crystal, symmetry, system, functional, result, measured
Cu2HgSiSe4, C2, -, DFT (PBE), unit-cell edge length a 8.088 Å; unit-cell parameter b 11.47 Å; c 5.719 Å; calculated density 5.942 g/cm^3; average nearest-neighbor distance 2.416 Å; mean separation ⟨d⟩ between mercury and its 4 closest neighbors 2.692 Å, "Cu2HgSiSe4 (wurtz-stannite, Pmn21): density 6.248 g/cm³ (300 K, X-ray)"
ordered Si₀.₅Ge₀.₂₅Sn₀.₂₅, P4̄m2, "bismuth substituting for tin, +2% (001) epitaxial strain, dopant fraction 1/8", MACE-MPA-0 (machine-learned potential), substitution energy 0.7 eV, -
ordered W₀.₅Mo₀.₅Se₂, C2/m, "atomically thin sheet, 1 monolayer", PBE+D3(BJ), IP 5.2 eV, -
NbWSi₄ (niobium tungsten silicide), P2₁/m, "(0 1 0)-oriented surface, 6.9 Å thick", DFT (PBEsol), average nearest-neighbor distance 2.562 Å; film thickness (nucleus to nucleus) 4.680 Å; shortest interatomic distance d_min 2.492 Å, -
ordered Ta₀.₅Nb₀.₅C, R3̄m, "neutral hydrogen interstitial defect, 28-atom supercell", rVV10, DOS within ~0.4 eV of EF 0.315 states/eV per atom, -
ordered InSe₀.₅S₀.₅, C2/m, "atomically thin sheet, 2L", LAK, electron affinity 3.6 eV, -
wurtzite AlSb, -, -, DFT (PBE), unit-cell edge length a 4.395 Å; c 7.232 Å; calculated density 4.084 g/cm^3; average nearest-neighbor distance 2.696 Å; shortest interatomic distance d_min 2.696 Å, "AlSb (cubic, F-43m): density 4.26 g/cm³ (298 K)"
SrNiO₂ (strontium nickel oxide), Cmcm, "(0 0 1)-oriented surface, 5.6 Å thick", DFT (LDA), net magnetization 0.2 μB/atom, -
Zn₂PI(112̄0) slab, P3m1, 4.0 Å thick, HSE06@PBE, electron affinity 2.7 eV, -
ordered YGa₂Sc₀.₅Al₀.₅N₄, P3m1, -, PET-MAD-S 1.6 (machine-learned potential), volume per atom 13 Å3/atom, -
PtPdNi₂ intermetallic, Pmmm, "(1 1 0)-oriented surface, 4.3 Å thick", DFT (PBE), average nearest-neighbor distance 2.567 Å; film thickness (nucleus to nucleus) 2.284 Å; shortest interatomic distance d_min 2.534 Å, -
Pb₃CdTe₄ (lead cadmium telluride), R3̄m, -, RPBE, theoretical largest Eg near the Fermi energy 0.372 eV; theoretical energy gap between occupied and unoccupied states 0.372 eV, -
ordered Zr₀.₅Ti₀.₅O₂, P2/c, -, rigid-ion Morse (force field), volume per atom 13 Å3/atom, -
La₃Mg intermetallic, Pm3̄m, "(1 1 1)-oriented surface, 5.8 Å thick", DFT (PBEsol), average nearest-neighbor distance 3.333 Å; film thickness (nucleus to nucleus) 2.789 Å; shortest interatomic distance d_min 3.333 Å, -
Co2PtNi9, P-3m1, -, PET-OMat-S (machine-learned potential), bulk modulus K 198 GPa, -
PtCoO2, R-3m, "(11-20) surface, 8.4 Å film", DFT (PBEsol), work function Φ 4.6 eV, -